When La on Ca's site in Ba2CaAl2P4 [C2/m] (in the growth that favours it most) is calculated with r2SCAN+rVV10 with HSE06 band edges, the defect formation energy of the +1 charge state for E$_F$ at the valence band edge is -0.71 eV and the defect formation energy of the 0 charge state for E$_F$ at the valence band edge is 0.28 eV. We ran HSE06 on a nitrogen substitutional on oxygen next to interstitial fluorine in InGaZnO$_4$ (IGZO) [P2/m, monoclinic] (modeled as an ordered alloy) (remark: N_O–F_i(+2) can rearrange into a lower defect; N_O–F_i can rearrange into a lower defect; the host may rearrange around N_O(+3); N_O(+3) may not be converged; F_i can rearrange into a lower defect) and found that its E$_b$ (N$_\text{O}^{3+}$ + F$_\text{i}^{1-}$ → (N$_\text{O}$-F$_\text{i}$)$^{2+}$, positive = bound) is 1.38 eV. When the (211) surface plane of Au$_3$Bi$_4$Nd$_3$ [I$\bar{4}$3d, cubic] (Bi termination above Nd and, on the other side, Au termination above Bi) is calculated with r2SCAN+rVV10, the mean surface energy γ is 1.07 J/m² and the average tensile surface stress (τ$_{11}$ + τ$_{22}$)/2 is 1.3 N/m. When a neutral missing zinc atom in spinel Se$_4$Y$_2$Zn (Zn-rich) is calculated with r2SCAN+rVV10, the formation energy before relaxation is 3.66 eV and the change in net magnetic moment is 0.0 Bohr magnetons. When a chromium substitutional on zinc in orthorhombic zinc silicon nitride is calculated with r2SCAN with HSE06 band edges (remark: further charges may be stable), the (2+/1+) double donor level above the valence band is 1.15 eV, the (2+/1+) double donor level below the conduction band is 3.71 eV, the (1+/0) donor level above the valence band is 2.57 eV, the (1+/0) donor level below the conduction band is 2.29 eV, the (0/1-) acceptor level above the valence band is 3.97 eV and the (0/1-) acceptor level below the conduction band is 0.89 eV. When the (11-21) surface of TbRhIn [P-62m] (ending in 2 Rh over 2 Tb and, on the other side, ending in RhIn over Tb) is calculated with r²SCAN, the mean surface energy γ is 1.16 J/m² and the average tensile surface stress (τ$_{11}$ + τ$_{22}$)/2 is 1.2 N/m. When a random alloy of MoSe1.727Te0.273 [R3m] is calculated with HSE06, the calculated band gap with SOC is 1.38 eV, the calculated minimum direct band gap is 1.82 eV and the calculated bowing constant of the band gap is -0.10 eV. When the (01$\bar{1}$2) surface plane of AsNaTe$_2$Zr$_2$ [R$\bar{3}$m, rhombohedral] (Te termination above Zr) is calculated with r2SCAN+rVV10, the surface formation energy is 0.73 J/m².